DD-RSH-CAM run on AlAs (aluminum arsenide), Sn_Al center (remark: a lower state may be missing; a charge may not be stable; a further charge may be stable; this method missed its lab check) finished: lowest charge state that is stable = -1 e
scalar-relativistic ωB97M-V run on single gas-phase pair of neutral Hf and Re atoms, lowest-energy electronic solution found, vs. two non-interacting atoms (remark: not checked against measurements) finished: two-body interaction energy at 1 Å separation = 260.2 eV
RPBE on r2SCAN geometries run on AlIr [Pm-3m, No. 221], slip by 1/2[11-1] on (112) (remark: not checked against measurements; the energy rises all the way to the end) finished: unstable stacking energy, atoms relaxed only perpendicular to the fault plane = 1446 mJ/m²
DFT (r2SCAN) run on O-deficient, Al-doped monoclinic HfO2 (P21/c), 6.25% of cation sites holding Al and 1.56% of O sites empty for charge neutrality, epitaxially strained to the (001) plane of the polar phase at -2% biaxial strain, in its own lowest-energy orientation, single Hf30Al2O63 SQS (remark: not checked against measurements) finished: shortest pseudocubic lattice parameter = 4.910 Å, intermediate edge length of the pseudocubic cell = 5.139 Å, longest edge of the pseudocubic cell = 5.346 Å
B2GP-PLYP-D3(BJ)//ωB97X-D3(BJ) run on gas-phase dissociative electron attachment e⁻ + Si(CH2SiMe3)F3 → SiF3⁻ + CH2SiMe3 (remark: not checked against measurements) finished: thermochemical onset at 0 K = 2.05 eV
B2GP-PLYP-D3(BJ)//ωB97X-D3(BJ) run on neutral F loss channel in DEA to gaseous HfF3(NH3) leaving HfF2(NH3)⁻ as a loosely bound complex (remark: not checked against measurements) finished: thermochemical onset at 0 K = 6.56 eV
LAK on r2SCAN geometries run on a-InGaZnO4 cooled at a rate of 270 × 10¹² K/s, H atom (neighbours Zn at 1.69 Å (which has 3 O), Ga at 1.71 Å (4 O); nearest O at 2.50 and 2.65 Å) at an O vacancy holding two H (charge +2; as one H on metal and a hydroxyl; the missing O was bonded to 1 In, 1 Ga and 2 Zn; nearest metals Ga at 1.8 Å, Zn at 2.1 Å, In at 2.3 Å, Zn at 2.5 Å and Zn at 3.3 Å) (remark: such values missed their lab check, which had only other elements; a learned potential made the glass) finished: NQCC C_Q for ²H = 0.084 MHz, quadrupole asymmetry parameter η = 0.10
transition-state theory on optB88-vdW//r2SCAN+rVV10 (no better than guessing on published processes) run on clean Ru(0001) surface versus an a-HfO2 surface with 6.7 OH groups per nm², initial uptake of tricarbonyl(trimethylenemethane)ruthenium after the inhibitor 3-hexyne (100 Pa; a full layer wherever it stays), partial pressure of the precursor: 10 Pa (remark: r2SCAN+rVV10 missed its lab check on sticking probabilities; first steps on ideal surfaces, not a film's selectivity; one patch of a glass that a learned potential made; the limits are for a further step that takes 1 s or no time; this approach missed its lab check on selectivity; uptake on Ru(0001) is rough) finished: log10 uptake-rate ratio, Ru(0001) over HfO2, at 150 °C (lower bound) = -12.4, log10 uptake-rate ratio, Ru(0001) over HfO2, at 250 °C (lower bound) = -10.0, log10 uptake-rate ratio, Ru(0001) over HfO2, at 350 °C (lower bound) = -8.3, upper estimate of log10 of the uptake rate on Ru(0001) relative to HfO2 at 150 °C = -10.5, upper estimate of log10 of the uptake rate on Ru(0001) relative to HfO2 at 250 °C = -8.0, upper estimate of log10 of the uptake rate on Ru(0001) relative to HfO2 at 350 °C = -6.8
RPBE ΔSCF on r2SCAN+rVV10 geometries run on clean W(110), surface W atom (bonded to 10 W, and to F of the adsorbate; 0.1 Å above the adsorbate-free surface's top heavy atom; one of 3 alike) beside intact adsorbed SiF4, 0.88 nm⁻² coverage (remark: its lab check passed, but had no case like this; partly dissociated, with a bond stretched by over 18%; at best metastable, as a reacted form is lower) finished: W 4f7/2 core-electron binding energy (CEBE) from EF on a scale anchored to one measured line = 31.51 eV, W 4f7/2 binding energy shift relative to the substrate peak = 0.12 eV
HISS run on near-interface oxygen vacancy in a-HfO2/a-InGa3Zn2O8, 6.3 Å into the amorphous InGa3Zn2O8 from interface 1, total charge +1, reaction: H in the O vacancy → the vacancy + H on a nearby anion (remark: one path at one site in one model; the products have a lower arrangement; not checked against measurements) finished: activation energy for the reverse reaction, Ea,r = 1.28 eV, energy of reaction (final minus initial state) = 0.08 eV
ωB97M-V//r2SCAN+rVV10 run on Hf(NMe2)4 adsorbed on hydroxylated wurtzite ZnO(10-10), with 3.0 terminal OH, 3.0 bridging OH and 3.0 H2O per nm², coverage 0.75 × 10¹⁴ cm⁻², molecular state (remark: not checked against measurements; at best metastable, as a reacted form is lower in r2SCAN+rVV10) finished: E_ads (negative for stable adsorption) = -1.60 eV
DFT (r2SCAN) run on substitutional Sn on an In site near the amorphous HfO2/amorphous In3GaZn2O8 interface, in the amorphous In3GaZn2O8, 6.6 Å away from interface 1 (remark: one site in one model; shallow levels aren't counted) finished: stable charge state across the a-In3GaZn2O8 band gap = 1 e
transition-state theory on HSE06-D3(BJ)//r2SCAN+rVV10 run on Co native oxide surface model: wurtzite CoO(0001), 5.7 OH/nm², all bridging, reaction MoCl5 → MoCl4* + Cl* at a full inhibitor layer of acetylacetone (enol) (bound by Hacac + OH* → C5H7O2* + H2O; 2.8 per nm²), less one molecule per cell,, at a gas pressure of 10 Pa, in a 1.40 nm² simulation cell (remark: not checked against measurements; a product has no bond to the surface, and might desorb; a surface atom is drawn up, over an unknown barrier; its electronic state is in doubt; the product can fall back, so it assumes a further step that takes 1 s; with estimated vibrations) finished: log10 of the net rate per site in s⁻¹ at 250 °C, for this reaction in the absence of competing ones = -10.4, log10 of the net rate per site in s⁻¹ at 400 °C, for this reaction in the absence of competing ones = -8.0, log10 of the net rate per site in s⁻¹ at 550 °C, for this reaction in the absence of competing ones = -6.4
CCSD(T)//ωB97X-D3(BJ) run on oxidative addition PtCl2(CO)(g) + CH3CH2I(g) → Pt(C2H5)Cl2I(CO)(g) (remark: the same calculation in ωB97M-V missed its lab check on activation energies; backside and radical paths weren't searched; its basis overbinds saddles with such heavy atoms, so the barrier is probably too low) finished: enthalpy of activation at 298 K (singlet pathway, from separated reactants) = -5.2 kJ/mol
RPBE//rev-vdW-DF2 run on the reaction SiCl* + H* → HCl* + Si* on Si-terminated tetragonal MoSi2(112) precovered with 14.5 O per nm², 1.24 nm² cell (remark: not checked against measurements; the surface itself rearranges; the layer rearranges into a higher form than its reference, and a lower one may exist; the layer has a lower arrangement that the search missed; may include a further rebuilding of the surface) finished: surface reaction energy ΔE, each adsorbate in its own cell = 2.35 eV
DFT (r2SCAN) run on amorphous Ga-Zn oxide (Ga:Zn = 1:2), O atom (of a hydroxyl; neighbours Ga at 1.85 Å (which has 4 O), Zn at 1.97 Å (4 O); H at 1.010 Å; 1.01 Å from the defect) at interstitial H (charge -1; as a hydroxyl; nearest metals Zn at 2.4 Å, Ga at 2.4 Å, Zn at 2.4 Å, Zn at 2.7 Å and Zn at 2.7 Å) (remark: not checked against measurements; a learned potential made the glass; metals trap two of the electrons, and in HSE06 such forms are almost never as stable as charge +1; without the cell's charged background, about 0.2 eV higher per unit of positive charge; with the core hole its sign may differ) finished: initial-state O 1s binding energy relative to the average for oxygen in the defect-free film = 0.18 eV, initial-state oxygen 1s core-electron binding energy minus that of the same atom without the defect = 0.50 eV
RPBE run on BAs (boron arsenide) [F-43m, No. 216], sheared along [11-2] on (111), cell otherwise free to relax finished: true shear stress at a shear strain of 42% = 18.3 GPa, true shear stress at a shear strain of 45.5% = 18.1 GPa, true shear stress at a shear strain of 49% = 18.1 GPa
r2SCAN on HSE06 geometries run on ordered Hf0.5Zr0.5O2 [Pc, No. 7], H_i–H_i pair, polar orthorhombic phase, Hf and Zr in alternate (001) planes, charge -1, spin 1/2, about C1 symmetry, nucleus: Zr with 7 O at 2.06 to 2.33 Å and 1 H at 2.22 Å, 3.71 Å from the atom with the most spin (remark: hardly checked against measurements for such a metal; this charge is never the stable one; the orbital term is left out, and may be large; the isotropic part lacks core polarization; in a test radical the isotropic part was over 25% off the all-electron value) finished: axial hyperfine parameter b of ⁹¹Zr (defined by A∥ = a + 2b) = -5.72 MHz
CCSD(T)//ωB97X-D3(BJ) run on gas-phase dissociative electron attachment e⁻ + tBuOH → OtBu⁻ + H, parent molecule: tert-butanol (remark: not checked against measurements) finished: thermochemical onset at 0 K = 2.64 eV
PBEsol + Landauer transport run on Σ41 (910)[001] symmetric tilt grain boundary in bcc Ta (remark: the same calculation in r2SCAN missed its lab check; a lower structure may exist) finished: resistance–area product (RA) = 0.369 fΩ m², electron reflection coefficient R (mean) = 40.2 %, Landauer conductance per unit area = 1.088 ×10¹⁵ S/m²
r2SCAN+rVV10 run on gaseous arsenic trichloride (AsCl3), Cl atom (bonded to As; one of 3 alike), gas phase, single molecule finished: bond distance R(Cl–As) = 2.18 Å
PBE0-D3(BJ) run on gas-phase reaction Nb(NtBu)Et3 → Nb(NtBu)Et2 + Et (remark: not checked against measurements) finished: enthalpy of bond dissociation at 298 K = 264.4 kJ/mol, ΔS of reaction at T = 298 K and p = 1 bar = 178 J/(mol K)
r2SCAN + T-matrix and Boltzmann transport run on 4H-SiC [P63mc], interstitial B, 4H polytype, charge +3, no free-carrier scattering, 1e20 defects/cm³, averaged over directions (remark: this method missed its lab check on dopants that give free carriers; the defect's scattering is probably a little low) finished: κ_lat at 300 K with defect-induced IFC changes alone (defect mass set to zero) = 317 W m-1 K-1
RPBE run on Ge DB with Ge_2O backbonding near the SiO2/Ge(001) interface, 0.6 Å into the Ge from interface 1, total charge 0, reaction: Ge• + H2 → Ge-H + H (remark: one path at one site in one model; the released atom ends up bonded, not free; not checked against measurements) finished: forward barrier height = 0.75 eV
DFT (r2SCAN) run on Re [P63/mmc], slip by 1/3[-12-10] on (10-11) (remark: not checked against measurements) finished: unstable stacking fault energy γ_usf with in-plane relaxation also allowed = 1205 mJ/m², u_max/u_slip on the γ-line, relaxed both normal to the plane and sideways = 0.5
PBEsol on HSE06 geometries run on diamond cubic Si [Fd-3m], interstitial Tc, charge 0, spin 1/2, about D2d symmetry, nucleus: Si with 4 Si at 2.35 to 2.39 Å and 1 Tc at 2.74 Å, 2.74 Å from the atom with the most spin, mean of 4 alike (remark: not a gapped ground state in this method; sensitive to the k-mesh; the isotropic part lacks core polarization) finished: ²⁹Si isotropic hyperfine coupling constant = 5.56 MHz, ²⁹Si anisotropic hyperfine parameter b (with A∥ = a + 2b) = -0.04 MHz
LAK on r2SCAN geometries run on amorphous indium-zinc oxide (1:2 In:Zn), H atom (of a hydroxyl; nearest O at 0.972 and 2.21 Å; its O has Zn at 2.05 Å (which has 4 O), Zn at 2.23 Å (4 O), In at 2.29 Å (6 O), Zn at 2.44 Å (5 O)) at interstitial H (charge +1; as a hydroxyl; nearest metals Zn at 2.4 Å, Zn at 2.6 Å, Zn at 2.6 Å, In at 2.7 Å and Zn at 2.8 Å) (remark: such values missed their lab check, which had only other elements; a learned potential made the glass) finished: NQCC C_Q for ²H = 0.277 MHz, quadrupole asymmetry parameter η = 0.03
r2SCAN-D4//rev-vdW-DF2 run on gaseous Ga2I6 in the saturated vapor over solid Ga2I6, molecular crystal in the P21/c structure, primitive cell of 2 formula units (remark: the same calculation in rev-vdW-DF2 missed its lab check on differences between like compounds; melting and decomposition are ignored) finished: vapour-phase mole fraction at the temperature where the vapour pressure reaches 1 Torr = 0.40
PBE0-D3(BJ)//ωB97X-D3(BJ) run on electron-attachment-induced CO loss from gas-phase Ni(CO)2(N2) giving Ni(CO)(N2)⁻ (remark: not checked against measurements; the double hybrid and the other functionals disagree) finished: thermochemical onset at 0 K = 0.82 eV
TASK run on Hf2Si (dihafnium silicide) [I4/mcm, No. 140] (remark: not checked against measurements) finished: combined area of the spin-up and spin-down Fermi surfaces = 14.6 Å⁻², Fermi velocity averaged over the Fermi surface = 6.00 ×10⁵ m/s, density of states at the Fermi level = 0.338 states/(eV atom)
B2GP-PLYP-D3(BJ)//ωB97X-D3(BJ) run on the gas-phase dissociative ionization e⁻ + Hf(OEt)2 → Hf(OEt) + OEt⁺ (rearranged) + 2 e⁻ (remark: not checked against measurements) finished: thermochemical onset at 0 K = 11.58 eV
HSE06 + Boltzmann transport with a constant mean free path run on Ti8C5 [R-3m, No. 166], structure optimized with r2SCAN (remark: the same calculation in r2SCAN missed its lab check) finished: ordinary RH at 295 K (H ∥ a, low-field limit, negative if electron-like) = 2.47 ×10⁻¹⁰ m³/C, normal Hall coefficient at 295 K in a weak magnetic field parallel to c (negative for n-type conduction) = 4.60 ×10⁻¹⁰ m³/C, direction-averaged initial slope dρ_H/dB of the ordinary Hall resistivity at 295 K (negative if electron-like) = 3.18 ×10⁻¹⁰ m³/C